Calculated properties

r²SCAN predicts that Sc₄Rh₂Ga (space group R3̄m, No. 166) has a density of states at the Fermi energy of 0.55 per eV per atom.